Calculated properties

rock-salt SnP [Fm-3m], Al_Sn defect, substitution level 1/16 / r²SCAN+D3(BJ)-ATM+SOC (remark: doubtful: it includes the strain energy of another functional's geometry) / substitution energy -0.5 eV
CuAu-ordered Ga₂SbAs / PBE+D3(BJ) / ΔE_mix vs. F-43m GaSb and F-43m GaAs 29.51 meV per atom
AgBiMo₂O₈ [I-4] / r²SCAN (remark: doubtful) / hole conductivity effective mass (directional harmonic mean) 4.934 m_e
Cu3Au-type ScPt₃, (111) facet, 9.2 Å slab / r²SCAN / E_vac − EF 4.9 eV
Ruddlesden–Popper LiLaTiO₄, (100) facet, 5.6 Å slab / PET-OMAD-S (machine-learned potential) / specific surface energy 0.8 J m-2
Sn₂GeSi [R3m] / PBE / incompressibility 50 GPa
Ta₂Nb₂AsP₃ [Cm], neutral V_P defect (site 3 of 3), 24-atom cell, chemical potentials of the pure elements / r²SCAN / E_f 4.6 eV
SnPb₃Te₄ [Pm-3m] / PBE / E_form -0.4 eV/atom
CdHgS₂ [R3m], (11-20) facet, 6.2 Å slab / PBEsol / specific surface energy 0.4 J m-2
Li₂PdGa [F-43m], (110) facet, 12.8 Å slab / WC / DOS within ~0.2 eV of EF 0.431 states/eV per atom
Y₂TaNbO₈ [Immm] / PBE / E_form -3.1 eV/atom
SnGeTe₃Se, freestanding sheet / PBE+SOC (remark: doubtful) / E_vac − EF 5.1 eV
GaAl₄P₅ [I-4m2], (100) facet, 7.8 Å slab / revPBE+D3(BJ) / ionization potential (IP) 5.6 eV
Sc₃InAlN₅ [Imm2], neutral V_Sc defect (site 3 of 3), 30-atom cell, chemical potentials of the pure elements / PBEsol (remark: doubtful: it includes the strain energy of another functional's geometry) / E_f 9.5 eV
SiO2, (001) film, about 9 Å thick / r²SCAN / ionization potential (IP) 8.4 eV
In₂SnSiO₇ [Cm], (010) facet, 8.9 Å slab / PBEsol / mean nearest-neighbour distance 1.840 Å / extent of the slab's atomic coordinates along the surface normal 8.255 Å / shortest nearest-neighbor distance 1.615 Å